We ran HSE06 hybrid DFT on M-type lutetium tantalate in C2/c and found that its computed E_gap is 5.74 eV.